Calculated properties

Within r²SCAN, Al1 In2 Sb3 [I4̄m2] is found to have a conduction-band effective mass of 0.04 m₀.